Computed values

Calculations on intermetallic Ru7Al (space group #225) ([110], [001] shear strain component = +2.25%) with N12 (remark: doubtful) yield an electronic DOS in a window of about ±0.2 eV centered on the Fermi energy of 1.193 states/eV per atom and an energy relative to the unstrained structure of 3.702 meV per atom.